Relaxed structures from a DFT study of In on Si's site at the Si core of the 90° Shockley partial in SiC (F-43m)

They can include metastable forms and reference structures, such as a clean host or a free molecule. Learned potentials proposed many of the starting structures, and made any amorphous part.

The defect in the dipole's cell (C288InSi287, charge +3), relaxed in r2SCAN:
576
Lattice="15.0888 -15.1411 0.0158 16.9147 15.1411 -0.0209 0 0 12.3218" pbc="T T T"
C 8.443 -7.891 0.013
Si 15.607 -7.255 0.005
Si 20.906 -7.239 0.008
C 15.643 -5.364 0.004
C 20.927 -5.373 0.008
Si 22.701 -4.776 0.024
Si 6.602 -4.725 0.005
Si 17.432 -4.733 0.003
C 22.754 -2.895 0.023
C 27.851 -2.914 0.003
Si 11.126 0.522 0.024
C 16.266 2.212 -0.004
C 27.272 2.155 0
C 5.889 2.264 0.007
C 11.013 2.314 0.002
Si 12.825 2.91 0.005
Si 7.583 3 0.002
C 18.149 4.733 -0.001
C 23.549 4.677 0.025
C 7.571 4.834 0.014
C 12.85 4.761 0.007
Si 25.352 5.319 0.001
Si 9.345 5.412 0.003
Si 14.63 5.38 0.003
Si 19.95 5.35 0.002
C 19.966 7.25 -0.002
C 9.342 7.256 0.007
C 14.633 7.254 0.005
Si 11.108 7.866 0.022
Si 16.402 7.888 -0.002
Si 21.756 7.874 0.003
C 11.085 9.722 0.048
C 16.368 9.775 -0.009
C 21.734 9.781 -0.008
Si 12.832 10.361 0.003
Si 18.132 10.405 -0.013
Si 8.336 -2.198 0.057
Si 6.069 0.387 0.059
Si 23.545 2.751 0.062
Si 24.526 -2.319 0.168
C 7.881 -0.371 0.295
C 25.06 -0.498 0.603
C 26.595 -0.492 1.311
C 13.059 -12.938 1.538
Si 14.815 -12.295 1.542
C 14.742 -10.407 1.543
C 20.029 -10.352 1.539
Si 11.132 -9.814 1.548
Si 16.504 -9.767 1.545
C 11.131 -7.894 1.545
C 16.492 -7.883 1.544
Si 12.929 -7.262 1.546
Si 18.261 -7.245 1.545
C 12.964 -5.355 1.546
C 18.292 -5.366 1.543
C 7.552 -5.315 1.545
Si 9.372 -4.706 1.532
Si 14.772 -4.735 1.544
Si 20.066 -4.745 1.547
C 20.147 -2.864 1.539
C 3.829 -2.823 1.548
C 9.422 -2.782 1.51
C 14.871 -2.837 1.543
Si 11.305 -2.195 1.525
Si 16.695 -2.207 1.537
C 22.17 -0.38 1.487
C 11.618 -0.293 1.545
C 16.923 -0.319 1.521
Si 18.76 0.313 1.495
Si 30.18 0.311 1.498
Si 3.446 0.352 1.543
Si 13.489 0.351 1.546
C 3.26 2.235 1.527
C 13.627 2.226 1.542
C 18.954 2.199 1.525
Si 26.271 2.721 1.547
Si 20.795 2.802 1.53
Si 4.969 2.932 1.527
Si 15.428 2.858 1.54
C 15.489 4.738 1.542
C 20.844 4.706 1.54
C 26.246 4.659 1.535
C 10.21 4.777 1.548
Si 6.685 5.444 1.536
Si 17.276 5.369 1.539
C 22.667 7.244 1.545
C 17.289 7.258 1.538
Si 13.749 7.875 1.548
Si 19.071 7.885 1.537
C 13.716 9.75 1.546
C 19.043 9.783 1.531
Si 15.466 10.395 1.532
Si 20.821 10.415 1.53
C 15.379 12.281 1.516
Si 17.116 12.927 1.513
C 16.91 14.821 1.496
C 21.771 -7.856 1.554
Si 7.544 -7.253 1.556
Si 23.546 -7.275 1.557
C 23.543 -5.434 1.562
Si 25.294 -4.829 1.626
Si 21.925 -2.267 1.552
Si 26.969 -2.327 1.551
Si 5.603 -2.165 1.553
C 5.258 -0.268 1.564
C 8.418 2.347 1.561
Si 10.186 2.93 1.574
Si 22.654 5.318 1.564
Si 11.983 5.384 1.554
C 11.986 7.242 1.559
C 25.266 -2.989 1.714
C 24.385 2.105 1.653
Si 8.279 0.539 1.785
Si 23.921 0.232 1.866
C 29.289 -0.337 3
Si 21.34 0.27 3.016
Si 27.405 0.263 2.955
Si 14.47 12.916 3.049
C 15.717 -12.926 3.081
Si 17.455 -12.275 3.086
C 12.054 -10.428 3.084
C 17.394 -10.397 3.086
Si 13.833 -9.786 3.083
Si 19.141 -9.744 3.088
C 8.444 -7.897 3.093
C 13.825 -7.89 3.084
C 19.13 -7.879 3.088
Si 10.24 -7.256 3.088
Si 15.607 -7.256 3.084
Si 20.89 -7.251 3.092
C 15.644 -5.365 3.083
C 20.901 -5.402 3.09
C 10.262 -5.328 3.084
Si 22.669 -4.835 3.094
Si 6.655 -4.664 3.087
Si 12.081 -4.719 3.087
Si 17.431 -4.734 3.083
C 22.676 -3.013 3.089
C 27.854 -2.901 3.098
C 12.156 -2.805 3.089
C 17.531 -2.846 3.078
C 6.658 -2.67 3.08
Si 2.866 -2.204 3.077
Si 8.609 -2.158 3.079
Si 14.018 -2.203 3.085
Si 19.325 -2.22 3.076
C 2.622 -0.308 3.067
C 9.173 -0.317 3.108
C 14.256 -0.312 3.092
C 19.54 -0.333 3.053
Si 0.818 0.325 3.059
Si 16.097 0.328 3.073
Si 10.891 0.365 3.129
Si 5.997 0.536 3.097
C 11.018 2.238 3.087
C 16.275 2.212 3.074
C 21.655 2.156 3.093
C 27.248 2.16 3.059
C 5.815 2.375 3.077
Si 18.087 2.842 3.07
Si 29.034 2.814 3.053
Si 12.796 2.869 3.093
Si 7.55 3.021 3.08
C 12.843 4.739 3.089
C 18.155 4.734 3.076
C 23.546 4.675 3.125
C 7.569 4.844 3.078
Si 25.353 5.314 3.083
Si 9.341 5.419 3.086
Si 14.621 5.37 3.085
Si 19.957 5.354 3.079
C 14.629 7.246 3.085
C 9.339 7.262 3.086
C 19.977 7.261 3.076
Si 11.109 7.858 3.105
Si 16.398 7.883 3.079
Si 21.772 7.892 3.081
C 11.093 9.705 3.129
C 16.363 9.77 3.073
C 21.766 9.824 3.07
Si 12.83 10.362 3.092
Si 18.126 10.402 3.068
C 18.031 12.294 3.056
Si 23.534 2.752 3.182
Si 24.358 -2.343 3.266
C 23.844 -0.511 3.729
C 22.303 -0.499 4.402
Si 8.206 0.522 4.4
C 26.739 -0.381 4.542
C 13.042 -12.941 4.616
Si 14.805 -12.299 4.62
C 14.735 -10.41 4.626
C 20.026 -10.351 4.639
Si 11.152 -9.795 4.627
Si 16.498 -9.768 4.626
C 11.144 -7.889 4.624
C 16.488 -7.885 4.627
C 21.773 -7.858 4.634
Si 7.545 -7.254 4.633
Si 12.936 -7.258 4.624
Si 23.546 -7.268 4.643
Si 18.255 -7.248 4.628
C 12.972 -5.356 4.621
C 18.285 -5.371 4.627
C 23.545 -5.42 4.646
C 7.553 -5.315 4.628
Si 20.058 -4.756 4.627
Si 9.371 -4.7 4.637
Si 14.775 -4.734 4.623
C 20.132 -2.886 4.621
C 3.821 -2.826 4.61
C 14.878 -2.84 4.619
Si 21.907 -2.323 4.611
Si 26.963 -2.27 4.628
Si 5.59 -2.16 4.604
Si 16.695 -2.205 4.618
C 5.227 -0.269 4.607
C 16.92 -0.318 4.612
Si 3.434 0.349 4.601
Si 18.737 0.317 4.598
Si 30.152 0.308 4.561
C 3.254 2.234 4.613
C 13.639 2.222 4.625
C 18.942 2.205 4.614
C 8.424 2.334 4.589
Si 20.775 2.817 4.618
Si 26.342 2.8 4.632
Si 4.962 2.931 4.623
Si 10.201 2.926 4.619
Si 15.428 2.853 4.619
C 15.492 4.737 4.621
C 20.837 4.717 4.624
C 26.282 4.703 4.617
C 10.211 4.778 4.617
Si 22.647 5.33 4.645
Si 6.686 5.437 4.619
Si 11.986 5.383 4.632
Si 17.277 5.367 4.618
C 11.986 7.241 4.64
C 17.29 7.256 4.617
C 22.664 7.25 4.626
Si 13.75 7.873 4.627
Si 19.072 7.883 4.616
C 13.719 9.744 4.625
C 19.042 9.781 4.607
Si 15.464 10.396 4.611
Si 20.819 10.413 4.606
C 15.374 12.285 4.596
Si 17.111 12.928 4.591
C 16.892 14.822 4.569
Si 25.303 -4.818 4.684
C 25.281 -2.97 4.738
C 9.413 -2.766 4.653
Si 11.308 -2.167 4.657
C 11.618 -0.276 4.692
Si 13.451 0.342 4.654
C 24.559 2.139 4.738
Si 24.991 0.258 4.95
C 7.779 -0.303 5.987
Si 21.512 0.261 6.045
Si 8.321 -2.18 6.112
C 2.637 -0.314 6.148
C 19.625 -0.335 6.099
C 29.369 -0.34 6.12
Si 0.809 0.325 6.14
Si 27.571 0.262 6.076
Si 6.031 0.376 6.136
C 21.687 2.157 6.135
C 5.872 2.261 6.141
Si 7.577 2.967 6.137
C 7.573 4.808 6.144
C 21.732 9.78 6.149
Si 18.129 10.404 6.147
C 18.038 12.297 6.135
Si 14.475 12.907 6.138
C 15.714 -12.927 6.162
Si 17.451 -12.275 6.161
C 12.057 -10.421 6.17
C 17.395 -10.394 6.168
Si 13.835 -9.781 6.168
Si 19.141 -9.732 6.169
C 8.445 -7.896 6.173
C 13.824 -7.886 6.167
C 19.137 -7.865 6.171
Si 10.244 -7.265 6.164
Si 15.606 -7.254 6.167
Si 20.902 -7.235 6.172
C 10.278 -5.355 6.155
C 15.643 -5.363 6.166
C 20.925 -5.369 6.171
Si 22.7 -4.776 6.185
Si 6.6 -4.723 6.163
Si 12.092 -4.732 6.163
Si 17.431 -4.732 6.166
C 22.753 -2.895 6.184
C 27.85 -2.915 6.165
C 6.526 -2.82 6.15
C 12.195 -2.834 6.163
C 17.533 -2.842 6.16
Si 2.878 -2.21 6.154
Si 14.035 -2.204 6.164
Si 19.335 -2.216 6.153
C 14.294 -0.317 6.166
Si 16.095 0.325 6.153
C 16.274 2.212 6.16
C 27.272 2.154 6.162
C 11.073 2.353 6.159
Si 18.081 2.844 6.154
Si 23.545 2.75 6.222
Si 29.045 2.825 6.15
Si 12.83 2.91 6.162
C 18.151 4.733 6.16
C 23.548 4.675 6.185
C 12.866 4.77 6.168
Si 19.95 5.35 6.162
Si 25.352 5.317 6.161
Si 9.342 5.408 6.157
Si 14.633 5.385 6.163
C 19.966 7.249 6.159
C 9.339 7.253 6.162
C 14.637 7.258 6.166
Si 11.106 7.864 6.182
Si 16.403 7.889 6.158
Si 21.755 7.873 6.162
C 11.083 9.721 6.208
C 16.367 9.775 6.152
Si 12.831 10.36 6.164
Si 24.525 -2.319 6.329
Si 10.917 0.509 6.265
C 25.06 -0.498 6.763
Si 8.789 0.526 7.288
C 26.595 -0.493 7.472
C 9.405 -2.778 7.611
C 22.169 -0.38 7.647
C 8.454 2.33 7.641
C 13.06 -12.938 7.702
Si 14.815 -12.295 7.705
C 14.741 -10.407 7.708
C 20.036 -10.368 7.702
Si 11.131 -9.814 7.711
Si 16.503 -9.766 7.708
C 11.131 -7.895 7.71
C 16.491 -7.883 7.708
C 21.773 -7.868 7.706
Si 7.544 -7.256 7.713
Si 12.929 -7.263 7.709
Si 23.545 -7.278 7.715
Si 18.26 -7.245 7.71
C 12.965 -5.359 7.709
C 18.291 -5.366 7.707
C 23.543 -5.437 7.721
C 7.55 -5.321 7.697
Si 9.368 -4.702 7.666
Si 14.772 -4.735 7.707
Si 20.066 -4.744 7.71
C 20.147 -2.863 7.701
C 3.824 -2.829 7.702
C 14.875 -2.839 7.709
Si 21.924 -2.268 7.713
Si 26.968 -2.327 7.712
Si 5.603 -2.199 7.702
Si 11.324 -2.175 7.68
Si 16.697 -2.205 7.7
C 5.304 -0.298 7.697
C 11.728 -0.303 7.723
C 16.933 -0.318 7.685
Si 13.492 0.334 7.706
Si 18.763 0.313 7.658
Si 30.18 0.311 7.664
Si 3.429 0.352 7.682
C 3.268 2.232 7.687
C 13.638 2.221 7.703
C 18.956 2.2 7.688
Si 26.27 2.72 7.708
Si 20.795 2.802 7.692
Si 4.984 2.917 7.658
Si 15.426 2.855 7.7
Si 10.203 2.97 7.683
C 15.492 4.738 7.703
C 20.844 4.706 7.701
C 26.245 4.659 7.696
C 10.219 4.809 7.704
Si 22.653 5.317 7.724
Si 6.694 5.427 7.681
Si 11.992 5.396 7.706
Si 17.276 5.369 7.699
C 22.666 7.242 7.705
C 11.99 7.251 7.719
C 17.29 7.258 7.699
Si 13.752 7.881 7.707
Si 19.071 7.883 7.697
C 13.718 9.754 7.707
C 19.041 9.781 7.69
Si 15.467 10.397 7.693
Si 20.818 10.409 7.687
C 15.381 12.283 7.679
Si 17.118 12.928 7.675
C 16.912 14.821 7.666
Si 25.293 -4.83 7.786
C 24.384 2.104 7.814
C 25.265 -2.99 7.875
Si 23.92 0.232 8.026
C 9.015 -0.346 8.919
Si 27.404 0.264 9.117
C 15.727 -12.926 9.244
Si 17.464 -12.274 9.246
C 12.053 -10.427 9.247
C 17.4 -10.4 9.248
Si 13.833 -9.785 9.246
Si 19.149 -9.753 9.248
C 13.824 -7.89 9.247
C 19.134 -7.887 9.249
Si 15.606 -7.256 9.247
Si 20.895 -7.262 9.249
Si 10.235 -7.246 9.247
C 15.644 -5.366 9.246
C 20.903 -5.41 9.25
C 10.252 -5.308 9.239
Si 6.65 -4.68 9.239
Si 12.078 -4.719 9.245
Si 17.431 -4.733 9.246
C 22.676 -3.015 9.25
C 17.531 -2.846 9.242
C 6.647 -2.711 9.223
Si 2.879 -2.212 9.238
Si 8.569 -2.156 9.161
Si 14.02 -2.203 9.247
Si 19.326 -2.22 9.239
C 2.659 -0.309 9.236
C 19.542 -0.333 9.217
C 29.288 -0.337 9.163
Si 0.826 0.327 9.224
Si 16.112 0.327 9.239
Si 21.341 0.27 9.178
Si 10.837 0.366 9.182
Si 5.812 0.509 9.213
C 10.995 2.25 9.227
C 16.276 2.212 9.239
C 27.248 2.16 9.221
C 5.863 2.307 9.224
Si 18.087 2.842 9.232
Si 29.034 2.815 9.216
Si 12.785 2.869 9.231
Si 7.612 2.971 9.197
C 12.844 4.742 9.246
C 18.155 4.734 9.238
C 7.573 4.816 9.21
Si 25.352 5.315 9.244
Si 9.343 5.423 9.239
Si 14.622 5.371 9.24
Si 19.956 5.352 9.24
C 14.631 7.249 9.245
C 9.338 7.265 9.247
C 19.975 7.259 9.237
Si 16.4 7.885 9.238
Si 21.77 7.887 9.241
C 16.366 9.772 9.234
C 21.762 9.815 9.228
Si 18.129 10.403 9.228
C 18.04 12.297 9.218
Si 14.471 12.917 9.211
C 8.442 -7.895 9.253
Si 22.67 -4.838 9.255
C 27.854 -2.9 9.259
C 12.153 -2.812 9.252
C 14.286 -0.313 9.254
C 21.656 2.156 9.255
Si 23.534 2.752 9.344
C 23.545 4.675 9.286
Si 11.111 7.861 9.264
C 11.093 9.707 9.29
Si 12.831 10.364 9.253
Si 24.358 -2.344 9.427
C 23.844 -0.512 9.89
C 22.304 -0.5 10.564
C 26.738 -0.38 10.703
Si 30.154 0.309 10.721
C 16.899 14.822 10.729
C 13.045 -12.94 10.777
Si 14.808 -12.298 10.781
C 14.738 -10.41 10.786
C 20.044 -10.371 10.792
Si 11.15 -9.79 10.788
Si 16.501 -9.769 10.787
C 11.14 -7.879 10.784
C 16.489 -7.886 10.787
C 21.779 -7.871 10.791
Si 7.544 -7.253 10.794
Si 12.934 -7.256 10.785
Si 23.549 -7.269 10.805
Si 18.258 -7.25 10.786
C 12.968 -5.355 10.782
C 18.287 -5.374 10.786
C 23.546 -5.421 10.808
C 7.548 -5.315 10.787
Si 20.06 -4.759 10.786
Si 25.303 -4.818 10.845
Si 9.354 -4.679 10.791
Si 14.774 -4.735 10.784
C 20.134 -2.888 10.782
C 3.839 -2.822 10.774
C 14.876 -2.841 10.783
C 9.375 -2.711 10.806
Si 21.907 -2.325 10.772
Si 26.963 -2.27 10.789
Si 5.627 -2.203 10.764
Si 11.279 -2.193 10.801
Si 16.697 -2.206 10.781
C 5.378 -0.288 10.782
C 11.537 -0.288 10.788
C 16.926 -0.318 10.78
Si 18.741 0.317 10.763
Si 3.445 0.361 10.778
In 8.432 0.45 10.758
Si 13.482 0.359 10.776
C 3.28 2.235 10.772
C 13.619 2.229 10.782
C 18.942 2.205 10.776
C 8.436 2.525 10.776
Si 20.775 2.817 10.78
Si 26.341 2.801 10.794
Si 4.998 2.913 10.799
Si 15.427 2.858 10.776
Si 10.193 2.978 10.755
C 15.488 4.738 10.782
C 20.837 4.717 10.785
C 26.281 4.705 10.779
C 10.233 4.814 10.78
Si 22.647 5.33 10.807
Si 6.705 5.419 10.773
Si 11.994 5.402 10.785
Si 17.277 5.368 10.778
C 11.995 7.254 10.801
C 17.29 7.257 10.778
C 22.664 7.25 10.787
Si 13.754 7.879 10.786
Si 19.073 7.883 10.777
C 13.722 9.748 10.786
C 19.045 9.783 10.769
Si 15.468 10.399 10.772
Si 20.824 10.41 10.768
C 15.379 12.288 10.757
Si 17.117 12.929 10.754
C 25.281 -2.97 10.899
C 24.559 2.139 10.899
Si 24.991 0.258 11.111
Si 21.514 0.26 12.207
Si 27.57 0.262 12.236
C 15.72 -12.926 12.319
Si 17.458 -12.274 12.329
C 12.057 -10.419 12.328
C 17.4 -10.395 12.325
Si 13.835 -9.78 12.328
Si 19.147 -9.734 12.326
C 13.824 -7.885 12.327
C 19.14 -7.867 12.325
Si 10.24 -7.255 12.325
C 10.267 -5.333 12.317
Si 12.087 -4.73 12.322
C 6.537 -2.824 12.323
C 12.178 -2.824 12.32
C 17.534 -2.844 12.321
Si 2.89 -2.209 12.319
Si 14.026 -2.209 12.321
Si 19.337 -2.218 12.313
C 2.659 -0.312 12.308
C 14.261 -0.313 12.319
C 19.628 -0.337 12.262
C 29.369 -0.34 12.277
Si 0.817 0.326 12.297
Si 16.093 0.327 12.311
C 21.688 2.157 12.296
Si 18.08 2.844 12.314
Si 29.045 2.826 12.309
C 18.046 12.3 12.296
Si 14.475 12.908 12.298
